Calculated properties

| Formula | Space group | Functional | net spin moment [Bohr magnetons per atom] |
|---|---|---|---|
| SrLa2Te4 | I-42d | r²SCAN+rVV10 | 0.00 |
| RuIn2 | Fddd | r2SCAN | 0.00 |
| AlSI | P21/c | r2SCAN | 0.00 |
| TaCuAl | Amm2 | r2SCAN | 0.00 |
| V6GeP | Pm-3 | r2SCAN | 0.00 |
| LaMg2Bi2 | P-3m1 | r2SCAN | 0.00 |
| LiSiBO4 | I-4 | r²SCAN+rVV10 | 0.00 |
| ScSBr | Pmmn | r2SCAN | 0.00 |
| TcAl | P4/mmm | r2SCAN | 0.00 |
| α-tin | - | r2SCAN | 0.00 |
| MnNi4Ga3 | P4/mmm | r2SCAN | 0.00 |
| titanium monoselenide (TiSe) | Pnma | r²SCAN+rVV10 | 0.00 |